{"compound": "ZrV4Mo5", "space_group": "P4/mmm, #123", "method": "r2SCAN meta-GGA", "remark": "metallic, and in good metals electrons carry most of the heat", "bulk over shear modulus": 5.00, "longitudinal sound speed [km/s]": 5.59, "transverse sound speed [km/s]": 2.22, "mean sound speed [km/s]": 2.52, "Debye temperature [K]": 303, "minimum lattice thermal conductivity [W/(m K)]": 0.91}
{"compound": "BiSnTaO6", "space_group": "P-31c, #163", "method": "r2SCAN meta-GGA", "bulk over shear modulus": 2.25, "longitudinal sound speed [km/s]": 5.34, "transverse sound speed [km/s]": 2.82, "mean sound speed [km/s]": 3.15, "Debye temperature [K]": 392, "minimum lattice thermal conductivity [W/(m K)]": 1.1}
{"compound": "Ir2Pd3", "space_group": "R-3m, #166", "method": "r2SCAN meta-GGA", "remark": "metallic, and in good metals electrons carry most of the heat", "bulk over shear modulus": 2.47, "longitudinal sound speed [km/s]": 4.87, "transverse sound speed [km/s]": 2.50, "mean sound speed [km/s]": 2.80, "Debye temperature [K]": 341, "minimum lattice thermal conductivity [W/(m K)]": 0.92}
{"compound": "V2Si4O11", "space_group": "P-1, #2", "method": "r²SCAN+U", "bulk over shear modulus": 1.74, "longitudinal sound speed [km/s]": 7.05, "transverse sound speed [km/s]": 4.02, "mean sound speed [km/s]": 4.47, "Debye temperature [K]": 589, "minimum lattice thermal conductivity [W/(m K)]": 1.6}
{"compound": "Zr4PdN2", "space_group": "Cmcm", "method": "r2SCAN meta-GGA", "remark": "metallic, and in good metals electrons carry most of the heat", "bulk over shear modulus": 1.89, "longitudinal sound speed [km/s]": 6.49, "transverse sound speed [km/s]": 3.61, "mean sound speed [km/s]": 4.02, "Debye temperature [K]": 478, "minimum lattice thermal conductivity [W/(m K)]": 1.2}
{"compound": "LaCo2Ni3", "space_group": "Pmma, #51", "method": "r2SCAN meta-GGA", "remark": "metallic, and in good metals electrons carry most of the heat", "bulk over shear modulus": 2.08, "longitudinal sound speed [km/s]": 4.90, "transverse sound speed [km/s]": 2.65, "mean sound speed [km/s]": 2.96, "Debye temperature [K]": 363, "minimum lattice thermal conductivity [W/(m K)]": 0.96}
{"compound": "AgCuIn2Te4", "space_group": "I-4, #82", "method": "r²SCAN+rVV10", "bulk over shear modulus": 2.81, "longitudinal sound speed [km/s]": 3.45, "transverse sound speed [km/s]": 1.69, "mean sound speed [km/s]": 1.90, "Debye temperature [K]": 179, "minimum lattice thermal conductivity [W/(m K)]": 0.38}
{"compound": "AlCrSbO6", "space_group": "P42nm, #102", "method": "r²SCAN+U", "bulk over shear modulus": 2.12, "longitudinal sound speed [km/s]": 8.34, "transverse sound speed [km/s]": 4.49, "mean sound speed [km/s]": 5.01, "Debye temperature [K]": 694, "minimum lattice thermal conductivity [W/(m K)]": 2.1}
{"compound": "ScAg2Zn9", "space_group": "R-3m", "method": "r2SCAN meta-GGA", "remark": "metallic, and in good metals electrons carry most of the heat", "bulk over shear modulus": 2.06, "longitudinal sound speed [km/s]": 4.54, "transverse sound speed [km/s]": 2.47, "mean sound speed [km/s]": 2.75, "Debye temperature [K]": 330, "minimum lattice thermal conductivity [W/(m K)]": 0.86}
{"compound": "CsRe(H3PO4)(HPO4)2", "space_group": "P-1, #2", "method": "r2SCAN meta-GGA", "bulk over shear modulus": 2.07, "longitudinal sound speed [km/s]": 3.18, "transverse sound speed [km/s]": 1.72, "mean sound speed [km/s]": 1.92, "Debye temperature [K]": 245, "minimum lattice thermal conductivity [W/(m K)]": 0.68}
{"compound": "BaCr10S16", "space_group": "P-1, #2", "method": "r2SCAN meta-GGA", "bulk over shear modulus": 1.58, "longitudinal sound speed [km/s]": 5.46, "transverse sound speed [km/s]": 3.20, "mean sound speed [km/s]": 3.55, "Debye temperature [K]": 396, "minimum lattice thermal conductivity [W/(m K)]": 0.93}
{"compound": "C10H6CrO5", "space_group": "P-1, #2", "method": "r²SCAN+rVV10", "bulk over shear modulus": 2.84, "longitudinal sound speed [km/s]": 3.19, "transverse sound speed [km/s]": 1.56, "mean sound speed [km/s]": 1.76, "Debye temperature [K]": 238, "minimum lattice thermal conductivity [W/(m K)]": 0.73}
{"compound": "Ba2SnS4", "space_group": "P21/c, #14", "method": "r²SCAN+rVV10", "bulk over shear modulus": 2.76, "longitudinal sound speed [km/s]": 3.64, "transverse sound speed [km/s]": 1.80, "mean sound speed [km/s]": 2.02, "Debye temperature [K]": 197, "minimum lattice thermal conductivity [W/(m K)]": 0.43}
{"compound": "Ni3Cu2", "space_group": "R-3m", "method": "r2SCAN meta-GGA", "remark": "metallic, and in good metals electrons carry most of the heat", "bulk over shear modulus": 2.31, "longitudinal sound speed [km/s]": 5.75, "transverse sound speed [km/s]": 3.01, "mean sound speed [km/s]": 3.37, "Debye temperature [K]": 453, "minimum lattice thermal conductivity [W/(m K)]": 1.3}
{"compound": "MgInAlO4", "space_group": "P4122, #91", "method": "r2SCAN meta-GGA", "bulk over shear modulus": 2.41, "longitudinal sound speed [km/s]": 7.48, "transverse sound speed [km/s]": 3.87, "mean sound speed [km/s]": 4.33, "Debye temperature [K]": 583, "minimum lattice thermal conductivity [W/(m K)]": 1.7}
{"compound": "CaLaGa4", "space_group": "Immm, #71", "method": "r2SCAN meta-GGA", "remark": "metallic, and in good metals electrons carry most of the heat", "bulk over shear modulus": 1.30, "longitudinal sound speed [km/s]": 4.85, "transverse sound speed [km/s]": 2.99, "mean sound speed [km/s]": 3.30, "Debye temperature [K]": 343, "minimum lattice thermal conductivity [W/(m K)]": 0.73}
{"compound": "Y3Se2S", "space_group": "P-3m1, #164", "method": "r2SCAN meta-GGA", "remark": "metallic, and in good metals electrons carry most of the heat", "bulk over shear modulus": 2.25, "longitudinal sound speed [km/s]": 5.06, "transverse sound speed [km/s]": 2.67, "mean sound speed [km/s]": 2.99, "Debye temperature [K]": 313, "minimum lattice thermal conductivity [W/(m K)]": 0.72}
{"compound": "ThNCl", "space_group": "P4/nmm, #129", "method": "r2SCAN meta-GGA", "bulk over shear modulus": 1.99, "longitudinal sound speed [km/s]": 4.32, "transverse sound speed [km/s]": 2.37, "mean sound speed [km/s]": 2.64, "Debye temperature [K]": 292, "minimum lattice thermal conductivity [W/(m K)]": 0.69}
{"compound": "HfTiCSe", "space_group": "P-6m2", "method": "r2SCAN meta-GGA", "remark": "metallic, and in good metals electrons carry most of the heat", "bulk over shear modulus": 1.39, "longitudinal sound speed [km/s]": 6.03, "transverse sound speed [km/s]": 3.66, "mean sound speed [km/s]": 4.04, "Debye temperature [K]": 491, "minimum lattice thermal conductivity [W/(m K)]": 1.2}
{"compound": "Ac3NpP2N8", "space_group": "P-3m1, #164", "method": "r2SCAN meta-GGA", "bulk over shear modulus": 3.76, "longitudinal sound speed [km/s]": 4.84, "transverse sound speed [km/s]": 2.14, "mean sound speed [km/s]": 2.42, "Debye temperature [K]": 294, "minimum lattice thermal conductivity [W/(m K)]": 0.85}
{"compound": "Mg2Pt3O8", "space_group": "C2/m, #12", "method": "r2SCAN meta-GGA", "bulk over shear modulus": 2.59, "longitudinal sound speed [km/s]": 4.99, "transverse sound speed [km/s]": 2.52, "mean sound speed [km/s]": 2.82, "Debye temperature [K]": 371, "minimum lattice thermal conductivity [W/(m K)]": 1.1}
{"compound": "TbH2Br", "space_group": "R-3m", "method": "r²SCAN+rVV10", "bulk over shear modulus": 1.60, "longitudinal sound speed [km/s]": 3.41, "transverse sound speed [km/s]": 1.99, "mean sound speed [km/s]": 2.21, "Debye temperature [K]": 263, "minimum lattice thermal conductivity [W/(m K)]": 0.66}
{"compound": "Sc3CoRuGa4", "space_group": "P-6, #174", "method": "r2SCAN meta-GGA", "remark": "metallic, and in good metals electrons carry most of the heat", "bulk over shear modulus": 1.84, "longitudinal sound speed [km/s]": 5.50, "transverse sound speed [km/s]": 3.09, "mean sound speed [km/s]": 3.44, "Debye temperature [K]": 403, "minimum lattice thermal conductivity [W/(m K)]": 1.0}
{"compound": "Na3Cd2IrO6", "space_group": "C2/m, #12", "method": "r2SCAN meta-GGA", "bulk over shear modulus": 1.99, "longitudinal sound speed [km/s]": 4.87, "transverse sound speed [km/s]": 2.67, "mean sound speed [km/s]": 2.98, "Debye temperature [K]": 384, "minimum lattice thermal conductivity [W/(m K)]": 1.1}